First-principles data

amorphous HfO₂ surface bearing 6.7 OH groups per nm², reaction [C7H7N]H* + Hf(NMe2)4 → [C7H7N]Hf(NMe2)3* + HNMe2 (Hf(NMe2)4 = tetrakis(dimethylamido)hafnium) at a full inhibitor layer of p-toluidine (bound by toluidine + OH* → C7H8N* + H2O; 4.2 per nm²), supercell area of 1.19 nm² / r²SCAN+rVV10 (remark: not checked against measurements; from a constrained structure, not a true saddle; one patch of a glass that a learned potential made) / E_TS − E(separated reactants) 3.85 eV / energy barrier with respect to the adsorbed state 4.52 eV
bare Mo(110), reaction [C3H4F3S]* + MoO2Cl2 → Cl* + [C3H4F3S]MoO2Cl* at a full inhibitor layer of CF3C2H4SH (bound by CF3C2H4SH → C3H4SF3* + ½ H2; 5.9 per nm²), less one molecule per cell,, 1.54 nm² cell / r²SCAN+rVV10 (remark: not checked against measurements; from a constrained structure, not a true saddle; the reference layer relaxed to a lower form; the top may be a constrained point on the way into the layer) / E_TS − E(separated reactants) 0.47 eV
clean tungsten (110) surface, reaction HfCp(NMe2)3 → C11H22HfN3* + H* (by C-H scission; HfCp(NMe2)3 = (cyclopentadienyl)tris(dimethylamido)hafnium) at a full inhibitor layer of aniline (bound by aniline → C6H6N* + ½ H2; 2.7 per nm²), less one molecule per cell,, supercell area of 1.48 nm² / rev-vdW-DF2//r²SCAN+rVV10 (remark: not checked against measurements; an unconfirmed saddle) / E_TS − E(separated reactants) -0.71 eV / shift of the transition-state energy by the inhibitor, inhibited less uninhibited surface, each at its best site 1.96 eV
dehydrated surface of amorphous SiO₂ bearing strained, exposed Si centers and 1.4 free OH groups per square nanometer, reaction O-H* + Hf(NMe2)4 → O-Hf(NMe2)3* + HNMe2 (Hf(NMe2)4 = tetrakis(dimethylamido)hafnium) at a full inhibitor layer of aniline (bound by aniline → C6H6N* + H*; 1.4 per nm²), supercell area of 1.45 nm² / HSE06-D3(BJ)//r²SCAN+rVV10 (remark: not checked against measurements; from a constrained structure, not a true saddle; one patch of a glass that a learned potential made; the slab has a lower form) / E_TS − E(separated reactants) -1.16 eV / energy barrier with respect to the adsorbed state 0.68 eV